Simulation summary

Compound & Symmetry & Case & Theory & Electronic density of states near the Fermi level (within about 0.4 eV) [states/eV per atom] \\
\hline
Ti₅Mo₂C₇ & R3̄m & Si replacing C (Si_C) (site 4 of 4), doped with 14.3% silicon & PBEsol & 0.415 \\